DFT results

| compound | space group | case | functional | result |
|---|---|---|---|---|
| Au<sub>5</sub>AgGe | #123 | - | r²SCAN | magnetic moment 0.0 μB per atom |
| CdZnTe2 | I-42d | Sb on Te's site | the study of a defect (r²SCAN+rVV10, against HSE06's band edges, with one trapped carrier's self-interaction removed) | defect's formation energy in mid-gap, under the growth that favours it 0.44 eV |
| Cr<sub>2</sub>Er<sub>2</sub>C<sub>3</sub> | #12 | - | r²SCAN | volume 13 Å³ per atom |
| CTGS (Ca<sub>3</sub>Ga<sub>3</sub>TaSi<sub>2</sub>O<sub>14</sub>) | #150 | - | r²SCAN+rVV10 | magnetic moment 0.0 μB per atom |
| ZnCu<sub>2</sub>SiSeS<sub>3</sub> | #8 | neutral point defect V<sub>Cu</sub>, Cu-rich | r²SCAN | formation energy 0.4 eV |
| Lu<sub>3</sub>SbO<sub>7</sub> | #63 | - | r²SCAN | formation energy -3.2 eV per atom |
| tetragonal thallium indium ditelluride (110) surface | #140 | - | the study of adsorption in HSE06 (starting from r²SCAN+rVV10's structures) | adsorption energy of CO by HSE06 -0.03 eV |
| NiHf<sub>2</sub>P (10-1) surface | #11 | without spin polarization | r²SCAN | surface energy 1.9 J/m² |